First-principles data

Formula, Case, Method, Remark, Result
bare Rh(111), "Cl atom (bonded to Si, and to Rh of the surface; one of 4 alike) of intact adsorbed Si2Cl6, coverage 1.01 per nm²", RPBE ΔSCF on r2SCAN+rVV10 geometries, "its lab check passed, but had no case like this; at best metastable, as a reacted form is lower", "EB(Cl 2p3/2) (EF = 0, calibrated to one experimental line) 200.06 eV"
amorphous InGaZnO₄ with a surface OH density of 6.9 nm⁻², "Cl atom (bonded to Si; accepting an H bond from O; one of 3 alike) of intact adsorbed SiCl4, at a coverage of 0.86/nm²", PBEsol ΔSCF on r2SCAN+rVV10 geometries, "its lab check passed, but had no case like this; one small patch, and a learned potential made the glass; the surface is metastable, as it has a lower form; at best metastable, as a reacted form is lower", "EB(Cl 2p3/2) (adsorbate-free surface E_vac = 0, calibrated to one experimental line) 203.68 eV"
adsorbate-free Ru(0001), "Cl atom (bonded to 3 Ru of the surface) of reacted SiCl4 (split into Cl3Si (on Ru) and Cl (on Ru)), at a coverage of 0.99/nm²", PBEsol ΔSCF on r2SCAN+rVV10 geometries, "its lab check passed, but had no case like this; other products may be lower", "EB(Cl 2p3/2) (EF = 0, calibrated to one experimental line) 198.93 eV"
amorphous Si3N4 with 4.3 NH2 and 4.3 NH per nm², "Cl atom (bonded to Si; accepting an H bond from N; Cl-Si 2.08 Å; one of 2 alike) of intact adsorbed SiHCl3, coverage 0.86 per nm²", PBEsol ΔSCF on r2SCAN+rVV10 geometries, "its lab check passed, but had no case like this; one small patch, and a learned potential made the glass; the surface is metastable, as it has a lower form", "EB(Cl 2p3/2) (adsorbate-free surface E_vac = 0, calibrated to one experimental line) 203.93 eV"
OH-terminated α-cristobalite SiO₂(101) bearing 4.9 single Si–OH groups per square nanometer, "Cl atom (bonded to Ta; Cl-Ta 2.35 Å; one of 4 alike) of intact adsorbed TaCl5, at a coverage of 0.61/nm²", HSE06 ΔSCF on r2SCAN+rVV10 geometries, "its lab check passed, but had no case like this", "EB(Cl 2p3/2) (adsorbate-free surface E_vac = 0, calibrated to one experimental line) 204.78 eV"
amorphous Al₂O₃ with a surface OH density of 7.2 nm⁻², "Cl atom (bonded to Ge; Cl-Ge 2.13 Å; one of 3 alike) of intact adsorbed GeCl4, at a coverage of 0.90/nm²", HSE06 ΔSCF on r2SCAN+rVV10 geometries, "its lab check passed, but had no case like this; one small patch, and a learned potential made the glass; the surface is metastable, as it has a lower form; a bond of the surface opens", "EB(Cl 2p3/2) (adsorbate-free surface E_vac = 0, calibrated to one experimental line) 204.56 eV"
adsorbate-free Ir(111), "Cl atom (bonded to 3 Ir of the surface) of reacted GaCl3 (split into Cl2Ga (on Ir) and Cl (on Ir)), at a coverage of 0.98/nm²", PBEsol ΔSCF on r2SCAN+rVV10 geometries, "its lab check passed, but had no case like this; other products may be lower", "EB(Cl 2p3/2) (EF = 0, calibrated to one experimental line) 198.89 eV"
clean Si(100)-p(2×2) surface with asymmetric dimers, "Cl atom (in Cl5Si2; bonded to Si; Cl-Si 2.07 Å; one of 4 alike) of reacted Si2Cl6 (split into Cl5Si2 (on Si) and Cl (on Si)), at a coverage of 0.85/nm²", r2SCAN ΔSCF on r2SCAN+rVV10 geometries, "its lab check passed, but had no case like this; other products may be lower", "EB(Cl 2p3/2) (adsorbate-free surface E_vac = 0, calibrated to one experimental line) 204.81 eV"
amorphous HfO₂ with a surface OH density of 6.7 nm⁻², "Cl atom (bonded to Zr) of intact adsorbed ZrCl4, at a coverage of 0.84/nm²", r2SCAN ΔSCF on r2SCAN+rVV10 geometries, "its lab check passed, but had no case like this; one small patch, and a learned potential made the glass; a bond of the surface opens", "EB(Cl 2p3/2) (adsorbate-free surface E_vac = 0, calibrated to one experimental line) 202.94 eV"
clean RuAl(110) slab, "Cl atom (bonded to Si) of intact adsorbed SiHCl3, at a coverage of 1.00/nm²", RPBE ΔSCF on r2SCAN+rVV10 geometries, "its lab check passed, but had no case like this; at best metastable, as a reacted form is lower; the hole is probably overscreened in this small cell; a charge-transfer final state, so the main line may lie higher", "EB(Cl 2p3/2) (EF = 0, calibrated to one experimental line) 200.69 eV"
unfunctionalized (101̄0) face of ZnO in the wurtzite structure, "Cl atom (in Cl3Hf; bonded to Hf, and to Zn of the surface; one of 2 alike) of the adsorbed product of the step HfCl4 → HfCl3* + Cl*, at a coverage of 0.75/nm²", PBEsol ΔSCF on r2SCAN+rVV10 geometries, "its lab check passed, but had no case like this; the product may have lower forms", "EB(Cl 2p3/2) (adsorbate-free surface E_vac = 0, calibrated to one experimental line) 204.50 eV"
"clean NiSi(010) (Pnma setting, b the shortest axis)", "Cl atom (bonded to Mo, and to 2 Ni of the surface) of intact adsorbed MoCl5, at a coverage of 0.89/nm²", PBEsol ΔSCF on r2SCAN+rVV10 geometries, "its lab check passed, but had no case like this; the thin slab distorts; the surface is metastable, as it has a lower form; partly dissociated, with a bond stretched by over 18%; at best metastable, as a reacted form is lower", "EB(Cl 2p3/2) (EF = 0, calibrated to one experimental line) 198.31 eV"
surface-hydroxylated m-ZrO₂(1̄11) (4.5 OH_br/nm²), "Cl atom (in Cl3Si; bonded to Si, and to Zr of the surface; one of 2 alike) of the adsorbed product of the step O-H* + SiCl4 → O-SiCl3* + HCl, at a coverage of 0.75/nm²", PBEsol ΔSCF on r2SCAN+rVV10 geometries, "its lab check passed, but had no case like this; the product may have lower forms", "EB(Cl 2p3/2) (adsorbate-free surface E_vac = 0, calibrated to one experimental line) 204.99 eV"
bare Cu(111), "Cl atom (bonded to 3 Cu of the surface; one of 2 alike) of reacted SO2Cl2 (split into O2S (on Cu) and 2 × Cl (on Cu)), coverage 1.14 per nm²", RPBE ΔSCF on r2SCAN+rVV10 geometries, "its lab check passed, but had no case like this; other products may be lower", "EB(Cl 2p3/2) (EF = 0, calibrated to one experimental line) 198.39 eV"
"Mo(110), with half a layer of O in threefold hollows (2×1)", "Cl atom (in Cl4Mo; bonded to Mo; one of 2 alike) of reacted MoCl5 (split into Cl4Mo (on Mo and O) and Cl (on Mo)), coverage 0.89 per nm²", r2SCAN ΔSCF on r2SCAN+rVV10 geometries, "its lab check passed, but had no case like this; other products may be lower", "EB(Cl 2p3/2) (EF = 0, calibrated to one experimental line) 197.37 eV"